Computed values

hexagonal ZnO(11-20) grown on CrVO4-type InVO₄(011) / r²SCAN+rVV10 / work of interfacial separation 0.964 J/m2 / shortest interatomic distance across the interface 2.00 Å / interfacial dipole energy -0.752 eV
HfB₂ on an InGaP₂(001) substrate / r²SCAN with HSE06 band edges (remark: this method failed a lab check: a barrier's change between two contacts on one III–V crystal; this method failed a lab check: a barrier's change between two nitrides or other such compounds on Si or Ge) / φBn 0.572 eV / φBp 1.16 eV
GeH/MgAl₂Se₄ van der Waals heterostructure / r²SCAN+rVV10 with HSE06 band edges (remark: this method failed a lab check: barrier for holes) / hole barrier from the bottom layer into the top layer -0.230 eV
P63/mmc Ti(10-10) on C2221 Y3TaO7(110) / r²SCAN+rVV10 (remark: this method failed a lab check: work of separation) / work of interfacial separation 2.64 J/m2
cubic Cs₂PtCl₆(111)/cubic Cs₂TeCl₆(111) heterojunction / r²SCAN+rVV10 with HSE06 band edges / hole barrier from the film into the substrate -0.861 eV / electron barrier from the substrate into the film -0.896 eV
orthorhombic SnCd₃Ag₄ [Pmma, orthorhombic] / DFT-r2SCAN / shear modulus μ 22 GPa / Young's modulus E 59 GPa
trigonal BaMg₂P₂(10-11)/cubic InP(110) heterojunction / r²SCAN+rVV10 with HSE06 band edges / hole barrier from the film into the substrate 0.0830 eV / electron barrier from the substrate into the film 0.458 eV
tetragonal LaCuOSe(102) grown on tetragonal BaCu₂O₂(001) / r²SCAN+rVV10 / work of interfacial separation 1.17 J/m2 / shortest interatomic distance across the interface 1.89 Å / interfacial dipole energy 1.68 eV